{"formula": "Br₃CsV", "sg": "P6₃/mmc, no. 194", "xc": "SCAN", "remark": "not the ground state", "highest spin magnetic moment among all atomic sites [μ_B]": 2.636, "experimental value": "ordered moment 1.87 μB (CsNiCl3 type, for V, neutron diffraction)"}
{"formula": "SrYTiB2O7", "sg": "R3", "xc": "revTPSS", "highest spin magnetic moment among all atomic sites [μ_B]": 0.837}
{"formula": "CoO₆Ta₂", "sg": "P4₂/mnm, no. 136", "xc": "DFT (r2SCAN)", "highest spin magnetic moment among all atomic sites [μ_B]": 2.688}
{"formula": "MnS₂Zn (11-20)", "sg": "P3m1, no. 156", "case": "3.8 Å thick layer", "xc": "DFT (LDA)", "remark": "not the ground state", "highest spin magnetic moment among all atomic sites [μ_B]": 4.721}